Computed values

[MACE-MPA-0+D3(BJ) (machine-learned potential)] MgYScHfO6 in R3, no. 146, -3.6% biaxial strain in the (0001) plane: energy relative to the unstrained cell = 33.25 meV/atom, mean in-plane stress, positive in tension = -12.56 GPa